1. HfAuCuAl [F-43m]: DFT-LDA heat of formation -0.45 eV per atom